Computed values

At the rev-vdW-DF2 level, chd adsorbed on Mo(111) (chd: 1,3-cyclohexadiene) shows a shortest bond from adsorbate C to surface Mo of 2.25 Å, a shortest bond from adsorbate H to surface Mo of 2.15 Å, a longest C-C bond length within the adsorbate of 1.53 Å and a C-H bond length within the adsorbate of 1.16 Å.